Mn on Ga's site next to Si on Ga's site in wurtzite GaN (space group P63mc) (charge +1, spin 2, about Cs symmetry, nucleus: Ga with 4 N at 1.94 to 1.95 Å, 3.2 Å from the atom with the most spin, mean of 2 alike) was studied in DFT-HSE06 (remark: the isotropic part lacks core polarization), where its ⁶⁹Ga principal hyperfine coupling constant (smallest in magnitude) equals 15.1 MHz, its ⁶⁹Ga A-tensor eigenvalue of intermediate magnitude equals 15.5 MHz and its principal value of A(⁶⁹Ga) with the greatest magnitude equals 19.1 MHz.